Calculated properties

When a substitutional tin impurity at the germanium site ($\mathrm{Sn_{Ge}}$) in rhombohedral GeSi$_{11}$ (R3) (1 out of 4) is calculated with SCAN (remark: doubtful: it includes the strain energy of another functional's geometry), the substitutional energy is 0.6 eV.

We ran HSE06 on a substitutional lithium impurity at the magnesium site ($\mathrm{Li_{Mg}}$) (site 2 of 3) in monoclinic Mg$_3$Cd$_3$SSe$_5$ (Cm) (1 out of 9) (remark: doubtful: it includes the strain energy of another functional's geometry) and found that its substitutional energy is 2.2 eV.

When a substitutional cobalt impurity at the copper site ($\mathrm{Co_{Cu}}$) in rhombohedral NiCu$_2$Sn$_4$ intermetallic (R$\bar{3}$m) (1 out of 8) is calculated with HSE06 (remark: doubtful: it includes the strain energy of another functional's geometry), the substitutional energy is 0.3 eV.

When a substitutional selenium impurity at the aluminum site ($\mathrm{Se_{Al}}$) in β-aluminium titanate (Cmcm) (1 out of 12) is calculated with PET-OMat-S+D3(BJ) (machine-learned potential), the substitutional energy is 8.0 eV.

We ran PET-OMat-S (machine-learned potential) on a substitutional niobium impurity at the tantalum site ($\mathrm{Nb_{Ta}}$) (site 4 of 4) in trigonal Ta$_4$Cr$_2$C$_3$ (tantalum chromium carbide) (P3m1) (1 out of 16) and found that its substitutional energy is 0.2 eV.

When Ag substituting for Cu in stannite Cu2ZnSiTe4 (I-42m) (1 in 8) is calculated with r2SCAN, the substitutional energy is 0.2 eV.

We ran r2SCAN on a substitutional tellurium impurity at the selenium site ($\mathrm{Te_{Se}}$) in tetragonal Ag$_2$CdSnSe$_4$ (silver cadmium tin selenide) (I$\bar{4}$2m) (1 out of 20) and found that its substitutional energy is 0.4 eV.

We ran HSE06 on a substitutional chlorine impurity at the sulfur site ($\mathrm{Cl_{S}}$) in rhombohedral CsAcS$_2$ (cesium actinium sulfide) (R$\bar{3}$m) (1 out of 14) (remark: doubtful: it includes the strain energy of another functional's geometry) and found that its substitutional energy is 0.7 eV.

When Sb substituting for Ge in Hf5Ge3 (P63/mcm) (1 in 12) is calculated with HSE06, the substitutional energy is 0.7 eV.

We ran r2SCAN on a substitutional palladium impurity at the tellurium site ($\mathrm{Pd_{Te}}$) (3-fold site) in rhombohedral arsenic tritelluride (1 out of 21) (remark: doubtful: it includes the strain energy of another functional's geometry) and found that its substitutional energy is 0.2 eV.

We ran LDA on Cl substituting for S (site 5 of 6) in Mg3CdZn2S6 (R3m) (1 in 18) (remark: doubtful: it includes the strain energy of another functional's geometry) and found that its substitutional energy is 0.9 eV.

When a substitutional carbon impurity at the boron site ($\mathrm{C_{B}}$) in orthorhombic Pd$_2$B (palladium boride) (Pnnm) (1 out of 8) is calculated with HSE06, the substitutional energy is 2.1 eV.

We ran SevenNet-l3i5 (machine-learned potential) on a substitutional rhodium impurity at the indium site ($\mathrm{Rh_{In}}$) in monoclinic indium disilicate (In$_2$Si$_2$O$_7$) (C2/m) (1 out of 8) and found that its substitutional energy is 3.6 eV.

We ran r2SCAN+rVV10 on S substituting for O (site 1 of 2) in Na3Ca2TaO6 (Fddd) (1 in 12) and found that its substitutional energy is 3.3 eV.

We ran r2SCAN+D3(BJ)-ATM on a substitutional aluminum impurity at the gallium site ($\mathrm{Al_{Ga}}$) in tetragonal In$_3$Ga$_2$N$_5$ (indium gallium nitride) (I$\bar{4}$m2) (1 out of 10) and found that its substitutional energy is -1.8 eV.

When a substitutional cesium impurity at the potassium site ($\mathrm{Cs_{K}}$) in tetragonal RbKMg$_2$H$_6$ (rubidium potassium magnesium hydride) (P4/mmm) (1 out of 4) is calculated with optB86b-vdW (remark: doubtful: it includes the strain energy of another functional's geometry), the substitutional energy is 0.4 eV.

When Au substituting for Ag in AgIn (P6/mmm) (1 in 18) is calculated with r2SCAN, the substitutional energy is -0.4 eV.

When a substitutional cadmium impurity at the silver site ($\mathrm{Cd_{Ag}}$) (site 2 of 2) in tetragonal AuAg$_2$GeSe$_4$ (I$\bar{4}$) (1 out of 8) is calculated with r2SCAN, the substitutional energy is -1.3 eV.

When a substitutional lithium impurity at the silver site ($\mathrm{Li_{Ag}}$) (site 4 of 5) in rhombohedral Ag$_5$Al$_3$ intermetallic (R3m) (1 out of 20) is calculated with PBEsol, the substitutional energy is -0.4 eV.

When a substitutional gold impurity at the zinc site ($\mathrm{Au_{Zn}}$) (site 3 of 5) in hexagonal Zn$_{15}$In intermetallic (P$\bar{6}$m2) (1 out of 45) is calculated with PBEsol, the substitutional energy is -0.7 eV.

When a substitutional sulfur impurity at the phosphorus site ($\mathrm{S_{P}}$) (next to 1 Al, 2 Ga and 1 In) in tetragonal InGa$_4$Al$_3$P$_8$ (indium gallium aluminum phosphide) (P$\bar{4}$2m) (1 out of 16) is calculated with mBEEF (remark: doubtful: it includes the strain energy of another functional's geometry), the substitutional energy is 0.7 eV.

We ran PET-OMat-S (machine-learned potential) on Mg substituting for Au in Au3NbTe4 (P-43m) (1 in 12) and found that its substitutional energy is -0.8 eV.

When a substitutional chlorine impurity at the copper site ($\mathrm{Cl_{Cu}}$) in cubic copper(I) tetracyanoborate (CuBC$_4$N$_4$) (P$\bar{4}$3m) (1 out of 4) is calculated with HSE06 (remark: doubtful), the substitutional energy is 3.3 eV.

When a substitutional thallium impurity at the aluminum site ($\mathrm{Tl_{Al}}$) in tetragonal Au$_5$Ag$_4$Al intermetallic (P4/mmm) (1 out of 4) is calculated with r2SCAN, the substitutional energy is 2.3 eV.

We ran r2SCAN on a substitutional oxygen impurity at the fluorine site ($\mathrm{O_{F}}$) in cubic Rb$_2$CaZnF$_6$ (rubidium calcium zinc fluoride) (Fm$\bar{3}$m) (1 out of 24) and found that its substitutional energy is 4.5 eV.

When a substitutional tantalum impurity at the scandium site ($\mathrm{Ta_{Sc}}$) in rock-salt scandium monosulfide (1 out of 16) is calculated with PET-MAD-S 1.6 (machine-learned potential), the substitutional energy is 3.3 eV.

When a substitutional nitrogen impurity at the carbon site ($\mathrm{N_{C}}$) (next to 3 Hf and 3 Ta) in rhombohedral V$_2$HfTa$_2$C$_5$ (vanadium hafnium tantalum carbide) (R3m) (1 out of 20) is calculated with PET-MAD-S 1.6 (machine-learned potential), the substitutional energy is -1.5 eV.

We ran r2SCAN on a substitutional arsenic impurity at the tellurium site ($\mathrm{As_{Te}}$) (next to 4 Cd) in trigonal Cd$_3$HgSeTe$_3$ (P3m1) (1 out of 12) and found that its substitutional energy is 1.5 eV.

When a substitutional chromium impurity at the molybdenum site ($\mathrm{Cr_{Mo}}$) in tetragonal V$_2$MoAl intermetallic (P4$_2$/mmc) (1 out of 8) is calculated with MACE-MPA-0 (machine-learned potential), the substitutional energy is 0.1 eV.

When C substituting for As (next to 2 Al and 2 Ga) in Ga5Al3As2Sb6 (Pm) (1 in 4) is calculated with MACE-MPA-0 (machine-learned potential), the substitutional energy is 2.5 eV.

We ran rSCAN on a substitutional arsenic impurity at the germanium site ($\mathrm{As_{Ge}}$) (site 2 of 3) in orthorhombic Nb$_2$W$_2$Ge$_3$Si$_5$ (Pmm2) (1 out of 6) (remark: doubtful: it includes the strain energy of another functional's geometry) and found that its substitutional energy is -0.2 eV.

We ran PBEsol on a substitutional scandium impurity at the zirconium site ($\mathrm{Sc_{Zr}}$) in monoclinic ZrGe$_2$O$_6$ (C2/c) (1 out of 4) and found that its substitutional energy is 2.7 eV.